Computed values

At the PBEsol ΔSCF on r2SCAN+rVV10 geometries level, a C atom (bonded to 3 H, and to Si of the surface) of intact adsorbed AlMe3 on dried amorphous SiO2, with strained, exposed Si and 1.4 free OH per nm² (coverage 0.69 per nm²) (remark: not checked against measurements; one small patch, and a learned potential made the glass; the surface is metastable, as it has a lower form; partly dissociated, with a bond stretched by over 18%; at best metastable, as a reacted form is lower) shows a C 1s core-electron binding energy shift (ΔCEBE) relative to C attached to 3 H and Al in an isolated Al(CH3)3 molecule of 1.00 eV.